Computed values

Q: What does r2SCAN give for ZrIrCuIn (F-43m)?
A: The D(E$_F$) with spin-orbit interaction is 0.67 per eV per atom.

Task: estimate the r2SCAN result for Y$_2$MgIr$_4$Si$_3$ (yttrium magnesium iridium silicide) (P$\bar{4}$m2).
Answer: D(E$_F$) with spin-orbit interaction 0.56 per eV per atom and E$_{coh}$ (SOC) 5.95 eV/atom

Task: estimate the r2SCAN result for intermetallic KAu$_4$In$_6$ (P$\bar{6}$m2).
Answer: D(E$_F$) with spin-orbit interaction 0.30 per eV per atom

Q: What does r2SCAN give for intermetallic La$_2$PtAg$_3$ (Pmm2)?
A: The D(E$_F$) with spin-orbit interaction is 0.74 per eV per atom.

Q: What does r²SCAN+rVV10 give for La$_8$SiBi$_5$ (I$\bar{4}$)?
A: The D(E$_F$) with spin-orbit interaction is 0.79 per eV per atom.

Q: What does r2SCAN give for Sc$_6$Sn$_2$Si (scandium tin silicide) (P$\bar{6}$2m)?
A: The D(E$_F$) with spin-orbit interaction is 0.44 per eV per atom.

Task: estimate the r2SCAN result for LaAuAs$_2$ (lanthanum gold arsenide) (P4/nmm).
Answer: D(E$_F$) with spin-orbit interaction 0.24 per eV per atom

Task: estimate the r2SCAN result for Au$_8$Zn$_2$Sb (gold zinc antimonide) (C2/m).
Answer: D(E$_F$) with spin-orbit interaction 0.27 per eV per atom

Task: estimate the r²SCAN+rVV10 result for Ba$_2$SbS$_3$ (Immm).
Answer: D(E$_F$) with spin-orbit interaction 0.18 per eV per atom

Task: estimate the r2SCAN result for intermetallic Y$_2$Pt$_4$InSn$_3$ (P$\bar{4}$m2).
Answer: D(E$_F$) with spin-orbit interaction 0.48 per eV per atom

Q: What does r2SCAN give for intermetallic Sr$_6$Ir$_2$In (Immm)?
A: The D(E$_F$) with spin-orbit interaction is 0.51 per eV per atom.

Task: estimate the r2SCAN result for BaZn$_2$SnGe (barium zinc tin germanide) (I4mm).
Answer: D(E$_F$) with spin-orbit interaction 0.18 per eV per atom

Q: What does r2SCAN give for intermetallic VPt$_2$Au (P4/mmm)?
A: The D(E$_F$) with spin-orbit interaction is 0.75 per eV per atom.

Q: What does r2SCAN give for intermetallic Sc$_4$Au$_5$Zn (P4/mmm)?
A: The D(E$_F$) with spin-orbit interaction is 0.48 per eV per atom.

Q: What does r2SCAN give for NbIrZn (Cmcm)?
A: The D(E$_F$) with spin-orbit interaction is 0.45 per eV per atom and the E$_{coh}$ (SOC) is 5.22 eV/atom.

Q: What does r2SCAN give for intermetallic In$_9$GaSn$_2$ (Pmmm)?
A: The D(E$_F$) with spin-orbit interaction is 0.41 per eV per atom.

Task: estimate the r2SCAN result for intermetallic Ca$_5$Pd$_2$Pt (I4/mcm).
Answer: D(E$_F$) with spin-orbit interaction 0.54 per eV per atom

Task: estimate the r²SCAN+rVV10 result for CrNb$_2$Te$_6$ (chromium niobium telluride) (C2/m).
Answer: D(E$_F$) with spin-orbit interaction 0.44 per eV per atom

Q: What does r2SCAN give for intermetallic Zr$_6$InBi (Amm2)?
A: The D(E$_F$) with spin-orbit interaction is 0.68 per eV per atom.

Q: What does r²SCAN+rVV10 give for AuAsSe (Cm)?
A: The D(E$_F$) with spin-orbit interaction is 0.16 per eV per atom.

Q: What does r2SCAN give for Y3IrPt2Sn3 (P-62m)?
A: The D(E$_F$) with spin-orbit interaction is 0.42 per eV per atom.

Task: estimate the r2SCAN result for intermetallic CrIr$_3$ (Pmmn).
Answer: D(E$_F$) with spin-orbit interaction 0.88 per eV per atom and E$_{coh}$ (SOC) 5.85 eV/atom

Q: What does r2SCAN give for La2Au4Al3Ge (P-4m2)?
A: The D(E$_F$) with spin-orbit interaction is 0.48 per eV per atom.

Task: estimate the r²SCAN+rVV10 result for NH$_4$AuBr$_3$ (Pmc2$_1$).
Answer: D(E$_F$) with spin-orbit interaction 0.06 per eV per atom

Q: What does r²SCAN+rVV10 give for Ba$_2$AuTeSe$_5$ (Cmc2$_1$)?
A: The D(E$_F$) with spin-orbit interaction is 0.20 per eV per atom.

Task: estimate the r2SCAN result for intermetallic Sr$_2$PtCu$_3$Sn$_4$ (P$\bar{4}$m2).
Answer: D(E$_F$) with spin-orbit interaction 0.40 per eV per atom

Task: estimate the r2SCAN result for intermetallic Ca$_3$Ir$_2$Zn (R$\bar{3}$c).
Answer: D(E$_F$) with spin-orbit interaction 0.40 per eV per atom and E$_{coh}$ (SOC) 3.76 eV/atom

Task: estimate the r2SCAN result for Ba$_2$Pd$_4$Ge$_3$Bi (P$\bar{4}$m2).
Answer: D(E$_F$) with spin-orbit interaction 0.51 per eV per atom

Q: What does r2SCAN give for intermetallic HfPd$_6$Bi (P4/mmm)?
A: The D(E$_F$) with spin-orbit interaction is 0.38 per eV per atom.

Q: What does r2SCAN give for ScTaC (Pmmn)?
A: The D(E$_F$) with spin-orbit interaction is 0.30 per eV per atom and the E$_{coh}$ (SOC) is 7.02 eV/atom.

Task: estimate the r2SCAN result for KAm$_2$F$_8$ (potassium americium fluoride) (C2/m).
Answer: D(E$_F$) with spin-orbit interaction 0.79 per eV per atom

Task: estimate the r2SCAN result for intermetallic NiAu (P4/nmm).
Answer: D(E$_F$) with spin-orbit interaction 0.66 per eV per atom